DFT results

r2SCAN+rVV10//rev-vdW-DF2 gives the reaction SiH3CH3* → CH3* + SiH3* on Si-terminated C54-TiSi2(111) precovered with 10.3 Cl per nm² (supercell area of 1.36 nm²) (remark: the same calculation in rev-vdW-DF2 missed its lab check on clean surfaces' barriers; the surface itself rearranges; the layer rearranges into a lower form than its reference; the layer has a lower arrangement that the search missed; the barrier may be too high, as the path starts above the reactants' lowest state; counts from the reactant's rearranged layer; the top may be too high, as its layer is in a higher form than the reactant's; may include a further rebuilding of the surface) an activation barrier from the adsorbed reactant of 2.97 eV.